{"compound": "Hf", "space_group": "P6₃/mmc", "system": "substitutional Au impurity", "method": "r²SCAN", "magnetic moment of Au [μB]": 0, "relaxation volume [Å³]": -7.1, "shortest Au-Hf distance [Å]": 3.09}